DFT results

ScN (#225) (under uniaxial tension along [110], all other stress components relaxed) was studied in DFT-r2SCAN (remark: past the first instability in r2SCAN), where its true tensile stress σ at ε = 37.5% equals 45.9 GPa.
CoFe (#221) (under uniaxial tension along [110], all other stress components relaxed) was studied in DFT-r2SCAN (remark: past the first instability in PBEsol), where its true tensile stress σ at ε = 15% equals 34.8 GPa, its true tensile stress σ at ε = 17.5% equals 37.7 GPa, its true tensile stress σ at ε = 20% equals 39.8 GPa, its true tensile stress σ at ε = 22.5% equals 41.1 GPa and its true tensile stress σ at ε = 25% equals 39.6 GPa.
Within DFT-r2SCAN, a periodically ordered alloy containing 1 In_Ge per 16 Ge lattice sites in Ge (#227) (cell formula Ge₁₅In, SG F-43m, charge 0, tensile axis [111], other σij = 0) is found to have a true tensile stress σ at ε = 1% of 1.07 GPa, a true tensile stress σ at ε = 2.5% of 2.77 GPa, a true tensile stress σ at ε = 5% of 5.39 GPa, a true tensile stress σ at ε = 7.5% of 7.83 GPa, a true tensile stress σ at ε = 10% of 9.91 GPa and a true tensile stress σ at ε = 12.5% of 11.6 GPa.